Simulation summary

With DFT (r2SCAN), we obtain for fluorine trapped by the cobalt vacancy in CoSi<sub>2</sub> [Fm-3m, No. 225] (remark: not checked against measurements) a log₁₀(N<sub>vac</sub>/N<sub>host</sub>) for a trapped F fraction of 0.5 at T = 100 °C of -17.1, a log₁₀(N<sub>vac</sub>/N<sub>host</sub>) for a trapped F fraction of 0.5 at T = 400 °C of -9.5 and a log₁₀(N<sub>vac</sub>/N<sub>host</sub>) for a trapped F fraction of 0.5 at T = 800 °C of -6.0.
With PBEsol on rescaled r²SCAN geometries, we obtain for fluorine trapped by the titanium vacancy in TiTaN<sub>2</sub> [I4<sub>1</sub>/amd, No. 141] (remark: not checked against measurements; the real crystal is probably full of vacancies, unlike this ideal one) a log₁₀(N<sub>vac</sub>/N<sub>host</sub>) for a trapped F fraction of 0.5 at T = 100 °C of -27.1, a log₁₀(N<sub>vac</sub>/N<sub>host</sub>) for a trapped F fraction of 0.5 at T = 400 °C of -15.2 and a log₁₀(N<sub>vac</sub>/N<sub>host</sub>) for a trapped F fraction of 0.5 at T = 800 °C of -9.7.
With r²SCAN+rVV10 on rescaled r²SCAN geometries, we obtain for F trapped at a vacancy of N in Nb2N [P-31m] (the lowest of the inequivalent N sites) (remark: not checked against measurements) a log₁₀(N<sub>vac</sub>/N<sub>host</sub>) for a trapped F fraction of 0.5 at T = 100 °C of -14.2, a log₁₀(N<sub>vac</sub>/N<sub>host</sub>) for a trapped F fraction of 0.5 at T = 400 °C of -8.2 and a log₁₀(N<sub>vac</sub>/N<sub>host</sub>) for a trapped F fraction of 0.5 at T = 800 °C of -5.4.
With r²SCAN+rVV10 on rescaled r²SCAN geometries, we obtain for fluorine trapped by the carbon vacancy in WC [P-6m2, No. 187] (remark: not checked against measurements) a log₁₀(N<sub>vac</sub>/N<sub>host</sub>) for a trapped F fraction of 0.5 at T = 100 °C of -62.6, a log₁₀(N<sub>vac</sub>/N<sub>host</sub>) for a trapped F fraction of 0.5 at T = 400 °C of -35.1 and a log₁₀(N<sub>vac</sub>/N<sub>host</sub>) for a trapped F fraction of 0.5 at T = 800 °C of -22.4.